{"formula": "diamond cubic Si", "sg": "Fd-3m", "case": "(Au(Si)–Li(i)) defect complex, net spin 2 μB at charge 0 and 1 μB at charge -1", "xc": "r²SCAN", "remark": "the spin is unsure; such barriers missed their lab check, and real ones can be far lower", "non-radiative hole-capture barrier by Marcus theory, starting from charge state -1 [eV]": 0.83}